First-principles data

With DFT-r2SCAN, we obtain for BeSe4Zn3 (Pm, #6) (+2.4% biaxial strain in the (010) plane, other dimensions held) a mean nearest-neighbor separation of 2.388 Å, a shortest center-to-vertex distance in the Zn coordination polyhedron of 2.449 Å and a maximum first-shell bond length around zinc of 2.536 Å.

Calculations on LiTiNO (P-6m2) (on the lattice of LiZrNO) with DFT-r2SCAN yield a mean nearest-neighbor separation of 2.107 Å and a ⟨dNN⟩ (Ti site, 5-fold coordination) of 2.110 Å.

With rVV10, we obtain for Sn2HfTe6 (C2/m) (on the lattice of Sn2TiTe6) a mean nearest-neighbor separation of 2.963 Å and a ⟨dNN⟩ (Hf site, 6-fold coordination) of 2.910 Å.

With r²SCAN+D3(BJ), we obtain for rhombohedral Sb2Te3 (R-3m) (+1.2% shear strain between [1-100] and [11-20]) a mean nearest-neighbor separation of 3.024 Å, a shortest center-to-vertex distance in the Sb coordination polyhedron of 2.990 Å and a maximum first-shell bond length around antimony of 3.166 Å.

Calculations on CdZn3O4 (Amm2) (on the lattice of MgZn3O4) with DFT-r2SCAN yield a mean nearest-neighbor separation of 1.930 Å and a ⟨dNN⟩ (Cd site, 4-fold coordination) of 2.125 Å.

Calculations on STeTi (P-6m2, #187) (on the lattice of MoSTe) with r²SCAN+D3(BJ) yield a mean nearest-neighbor separation of 2.596 Å and a ⟨dNN⟩ (Ti site, 6-fold coordination) of 2.596 Å.

With DFT-r2SCAN, we obtain for 27R-silicon carbide (+1.6% biaxial strain in the (0001) plane, other dimensions held) a mean nearest-neighbor separation of 1.898 Å, a shortest center-to-vertex distance in the Si coordination polyhedron of 1.895 Å and a maximum first-shell bond length around silicon of 1.911 Å.

With DFT-PBEsol, we obtain for K2TiH5 (P4/mmm) (on the lattice of K2CrH5) a mean nearest-neighbor separation of 2.053 Å and a ⟨dNN⟩ (Ti site, 6-fold coordination) of 1.819 Å.

Calculations on Ni4S3Te (Pm, #6) (+1.5% uniaxial strain along [100], other dimensions held) with r²SCAN+rVV10 yield a mean nearest-neighbor separation of 2.205 Å, a shortest center-to-vertex distance in the Te coordination polyhedron of 2.449 Å and a maximum first-shell bond length around tellurium of 2.584 Å.

With DFT-r2SCAN, we obtain for VPtGa (P-62m) a mean nearest-neighbor separation of 2.638 Å.

Calculations on GeSc2Se (R-3m, #166) (+2.25% shear strain between [0001] and [1-100]) with DFT-r2SCAN yield a mean nearest-neighbor separation of 2.705 Å, a shortest center-to-vertex distance in the Ge coordination polyhedron of 2.684 Å and a maximum first-shell bond length around germanium of 2.712 Å.

With DFT-r2SCAN, we obtain for Al4Ir2Ti (R-3m, #166) (on the lattice of Ir2CuAl4) a mean nearest-neighbor separation of 2.487 Å and a ⟨dNN⟩ (Ti site, 14-fold coordination) of 2.773 Å.

With DFT-r2SCAN, we obtain for O2Ru2S4Sr (C2, #5) (+2% biaxial strain in the (001) plane, other dimensions held) a mean nearest-neighbor separation of 2.175 Å, a shortest center-to-vertex distance in the Sr coordination polyhedron of 2.503 Å and a maximum first-shell bond length around strontium of 2.503 Å.

Calculations on Cd5SSeTe3 (R3m) (on the lattice of Hg5SSeTe3) with DFT-r2SCAN yield a mean nearest-neighbor separation of 2.708 Å and a ⟨dNN⟩ (Cd site, 4-fold coordination) of 2.763 Å.

With DFT-r2SCAN, we obtain for AuHfInIr (F-43m, #216) (on the lattice of HfIrCuIn) a mean nearest-neighbor separation of 2.788 Å and a ⟨dNN⟩ (Au site, 8-fold coordination) of 2.788 Å.

Calculations on LaMnO6Sb (P312, #149) (-3% biaxial strain in the (10-10) plane, other dimensions held) with DFT-HSE06 yield a mean nearest-neighbor separation of 1.935 Å, a shortest center-to-vertex distance in the La coordination polyhedron of 2.370 Å and a maximum first-shell bond length around lanthanum of 2.403 Å.